DFT results

V2Mn (I4/mmm) / DFT-PBEsol / Debye characteristic temperature from elastic data: 562.1 K